Crystal, Symmetry, Theory, Magnetization M [μB/atom]
Al1 O3 Sc1, "R-3, #148", r2SCAN, 0.00